Simulation summary

Q: What does r²SCAN give for monoclinic Ag2 Pd1 Pt3 S8 in No. 10?
A: The avg. on-site spring constant k of Ag is 56 N/m, the avg. on-site spring constant k of Pd is 270 N/m, the avg. on-site spring constant k of Pt is 299 N/m and the avg. on-site spring constant k of S is 170 N/m.

Q: What does r²SCAN+U give for tetragonal Cr1 O6 Ru1 Sn1 in No. 102?
A: The avg. on-site spring constant k of Cr is 319 N/m, the avg. on-site spring constant k of Sn is 381 N/m, the avg. on-site spring constant k of Ru is 534 N/m and the avg. on-site spring constant k of O is 231 N/m.

Task: estimate the r²SCAN result for orthorhombic Al2 Fe3 Si4 in No. 63.
Answer: avg. on-site spring constant k of Fe 250 N/m, avg. on-site spring constant k of Al 167 N/m and avg. on-site spring constant k of Si 200 N/m

Task: estimate the r²SCAN result for tetragonal spinel CuRh2O4.
Answer: avg. on-site spring constant k of Cu 86 N/m, avg. on-site spring constant k of Rh 473 N/m and avg. on-site spring constant k of O 221 N/m

Q: What does r²SCAN give for monoclinic La1 O6 Y3 in No. 5?
A: The avg. on-site spring constant k of La is 236 N/m, the avg. on-site spring constant k of Y is 231 N/m and the avg. on-site spring constant k of O is 148 N/m.

Q: What does r²SCAN give for SrC2-II?
A: The avg. on-site spring constant k of Sr is 88 N/m and the avg. on-site spring constant k of C is 467 N/m.

Task: estimate the r²SCAN result for NiAs-type TiAs in No. 194.
Answer: avg. on-site spring constant k of Ti 138 N/m and avg. on-site spring constant k of As 166 N/m

Q: What does r²SCAN give for monoclinic In2 Li2 S6 Si1 in No. 9?
A: The avg. on-site spring constant k of Li is 31 N/m, the avg. on-site spring constant k of In is 158 N/m, the avg. on-site spring constant k of Si is 331 N/m and the avg. on-site spring constant k of S is 142 N/m.

Q: What does r²SCAN+rVV10 give for rhombohedral Br2 Cd1 in No. 166?
A: The avg. on-site spring constant k of Cd is 75 N/m and the avg. on-site spring constant k of Br is 63 N/m.

Task: estimate the r²SCAN+rVV10 result for cubic Be1 Te4 Zn3 in No. 215.
Answer: avg. on-site spring constant k of Zn 93 N/m, avg. on-site spring constant k of Be 88 N/m and avg. on-site spring constant k of Te 131 N/m

Task: estimate the r²SCAN+rVV10 result for monoclinic NaBC6H3F5 in No. 4.
Answer: avg. on-site spring constant k of Na 43 N/m, avg. on-site spring constant k of B 502 N/m, avg. on-site spring constant k of C 766 N/m, avg. on-site spring constant k of H 142 N/m and avg. on-site spring constant k of F 262 N/m

Task: estimate the r²SCAN+rVV10 result for monoclinic La2 Se3 in No. 11.
Answer: avg. on-site spring constant k of La 111 N/m and avg. on-site spring constant k of Se 83 N/m

Task: estimate the r²SCAN result for ScNi4Au in F-43m.
Answer: avg. on-site spring constant k of Sc 115 N/m, avg. on-site spring constant k of Ni 146 N/m and avg. on-site spring constant k of Au 99 N/m

Task: estimate the r²SCAN+U result for trigonal Cr1 F6 K1 Zn1 in No. 163.
Answer: avg. on-site spring constant k of K 43 N/m, avg. on-site spring constant k of Zn 180 N/m, avg. on-site spring constant k of Cr 466 N/m and avg. on-site spring constant k of F 126 N/m

Task: estimate the r²SCAN+rVV10 result for orthorhombic Bi3 Ni1 in No. 62.
Answer: avg. on-site spring constant k of Ni 95 N/m and avg. on-site spring constant k of Bi 62 N/m

Task: estimate the r²SCAN result for trigonal B2 F1 O4 Sb1 in No. 145.
Answer: avg. on-site spring constant k of Sb 230 N/m, avg. on-site spring constant k of B 508 N/m, avg. on-site spring constant k of O 363 N/m and avg. on-site spring constant k of F 208 N/m

Q: What does r²SCAN give for monoclinic O3 Pb1 Zr1 in No. 8?
A: The avg. on-site spring constant k of Pb is 95 N/m, the avg. on-site spring constant k of Zr is 329 N/m and the avg. on-site spring constant k of O is 156 N/m.

Q: What does r²SCAN+U give for ε-FeO(OH)?
A: The avg. on-site spring constant k of Fe is 248 N/m, the avg. on-site spring constant k of O is 275 N/m and the avg. on-site spring constant k of H is 220 N/m.

Task: estimate the r²SCAN+U result for orthorhombic Mn3 O12 P3 Sr1 in No. 74.
Answer: avg. on-site spring constant k of Sr 84 N/m, avg. on-site spring constant k of Mn 203 N/m, avg. on-site spring constant k of P 972 N/m and avg. on-site spring constant k of O 324 N/m

Q: What does r²SCAN+U give for Li2Fe3SnO8 in Cc?
A: The avg. on-site spring constant k of Li is 82 N/m, the avg. on-site spring constant k of Fe is 270 N/m, the avg. on-site spring constant k of Sn is 364 N/m and the avg. on-site spring constant k of O is 191 N/m.

Q: What does r²SCAN+rVV10 give for triclinic Au1 F6 Pd1 in No. 2?
A: The avg. on-site spring constant k of Pd is 698 N/m, the avg. on-site spring constant k of Au is 233 N/m and the avg. on-site spring constant k of F is 135 N/m.

Q: What does r²SCAN+U give for rhombohedral Au1 F6 Ni1 in No. 148?
A: The avg. on-site spring constant k of Ni is 232 N/m, the avg. on-site spring constant k of Au is 626 N/m and the avg. on-site spring constant k of F is 128 N/m.

Task: estimate the r²SCAN result for cubic Cu2 Zn1 Zr1 in No. 225.
Answer: avg. on-site spring constant k of Zr 180 N/m, avg. on-site spring constant k of Cu 81 N/m and avg. on-site spring constant k of Zn 86 N/m

Task: estimate the r²SCAN result for BaSr2Ge3O9 in P-1.
Answer: avg. on-site spring constant k of Ba 86 N/m, avg. on-site spring constant k of Sr 118 N/m, avg. on-site spring constant k of Ge 587 N/m and avg. on-site spring constant k of O 236 N/m